Calculated properties

HfO2 (Pca21), Ta on Hf's site next to Y on Hf's site, charge -1, spin 1/2, about C1 symmetry, nucleus: Hf with 7 O at 1.99 to 2.25 Å, 3.93 Å from the atom with the most spin by DD-PBE0 on HSE06 geometries (remark: hardly checked against measurements for such a metal; the electron may be partly the host's own; the isotropic part lacks core polarization) => isotropic ¹⁷⁷Hf hyperfine coupling a 8.07 MHz, axial ¹⁷⁷Hf hyperfine coupling b (A∥ = a + 2b) 0.54 MHz